Formula & Symmetry & Functional & Result \\
\hline
SrCu3Si2 & P6/mmm & r²SCAN & density of states within about 0.2 eV of the Fermi energy 0.357 states/eV per atom; free-carrier plasma energy averaged over all directions 5.744 eV; ab-plane unscreened plasma frequency 5.322 eV; unscreened plasma frequency along c 6.506 eV; ρ0λ averaged over transport directions 11.51 10⁻¹⁶ Ω m²; in-plane ρλ product 12.58 10⁻¹⁶ Ω m² \\
Cs2NaIrF6 & Fm-3m & DD-r2SCANH & calculated direct band gap 7.320 eV \\